{"compound": "B2 CaCd", "space_group": "Pm-3m", "method": "PBEsol", "EPC constant λ": 0.329, "electronic mean free path ℓ at 300 K [nm]": 10.05}